PBE run on trigonal ordered HgSe0.5S0.5 (space group P3m1) finished: formation energy = -0.2 eV/atom
SevenNet-l3i5 (machine-learned potential) run on orthorhombic ordered ScTa0.5Nb0.5RuFe (space group Pma2), 2/2 SL finished: shear modulus (Hill average) = 42.30 GPa, Young's modulus (Hill average) = 115.6 GPa
LDA run on SnSTe, two-dimensional (2D) nanosheet, bilayer, parallel stacking, Te over S finished: density of states within about 0.2 eV of the Fermi level = 0.385 states/eV per atom
PET-MAD-S 1.6 (machine-learned potential) run on rhombohedral YInN2 (space group R-3m) finished: volume = 13 Å³/atom
SevenNet-0 (machine-learned potential) run on tetragonal ordered Be4CuMg0.5Cd0.5 (space group P-4m2), 1/1 SL finished: volume = 10 Å³/atom
SevenNet-l3i5 (machine-learned potential) run on monoclinic FeRuSiP (space group Pm), 1/1 SL finished: volume = 13 Å³/atom
r2SCAN run on cubic Nb3Hg (space group Pm-3n) finished: density of states within about 0.4 eV of the Fermi level = 1.228 states/eV per atom
PBEsol run on NiCu (space group P-3m1) finished: calculated band gap = 0.0 eV
PBE+D3(BJ) run on SnSiCS, two-dimensional (2D) nanosheet, two monolayers stacked with a 180° twist, tin above sulfur finished: lattice constant a = 3.480 Å, mean distance to the nearest neighbour = 2.010 Å, height between the outermost atoms = 11.76 Å, spacing of the two layers' centres = 7.853 Å
PBE+D3(BJ) run on MoSTe, two-dimensional (2D) nanosheet (remark: doubtful) finished: electron affinity = 3.3 eV
PBEsol run on orthorhombic ordered Zr0.5Ti0.5Si (space group Pmn21) finished: density of states within about 0.4 eV of the Fermi level = 0.363 states/eV per atom
PBE run on rhombohedral CoPd (space group R-3m), 2/2 SL finished: volume = 13 Å³/atom
GLLB-SC run on BiSbSe3 (space group Cc) finished: electron effective mass = 0.30 m_e
optB88-vdW run on Ca2SrMgSi2 (space group P21/c), 2 + 2 superlattice (remark: doubtful: it includes the strain energy of another functional's geometry) finished: formation energy = -0.4 eV/atom
MACE-MPA-0 (machine-learned potential) run on cubic Li2CuGe (space group F-43m) finished: formation energy = -0.3 eV/atom
LDA run on monoclinic ordered SnS0.25Se0.5Te0.25 (space group Pm) finished: volume = 26 Å³/atom